DFT results

According to MS-PBEl, Al on the Pb site in beta-PbO2 (P42/mnm, #136) (substitution level 1/8) has a substitutional energy of -3.23 eV.
At the LDA level, a (010)-oriented Al1 La2 Si1 surface (Pmc21, #26) (6.1 Å slab) (remark: doubtful: it includes the strain energy of another functional's geometry) shows a surface formation energy of 1.16 J m-2.
At the mTASK level, a (110)-oriented N2 S2 Sr5 surface (C2/m, #12) (13.4 Å slab) shows an IP of 2.38 eV.
At the r2SCAN+SOC level, a neutral Se vacancy defect (site 2 of 2) in As1 Bi3 Se2 (C2/c, #15) (36-atom host supercell) (remark: doubtful: the cells may differ in a second way, such as a distortion that only some of them made, so their differences needn't come from the stated change) shows a D(E) averaged from about 0.4 eV below to about 0.4 eV above EF of 0.306 states/eV per atom.
According to PET-OMat-S (machine-learned potential), Au2 Cu3 In1 (P-62m, #189) has a formation enthalpy of -0.01 eV atom⁻¹.
According to SCAN, a 2D form of Hf1 Se2 (R-3m, #166) (number of layers: 2) has an IP of 5.83 eV.
According to PBEsol, a thin (110)-oriented layer of Ca1 Mg1 P2 Sr1 (roughly 8 angstroms thick, using the ordered phase's crystallographic axes, outermost calcium atoms replaced by mercury) has an IP of 3.87 eV.
At the r2SCAN+D3(BJ)-ATM level, Bi1 Ca2 F1 (P21/c, #14) shows a volume of 25.9 Å³ per atom.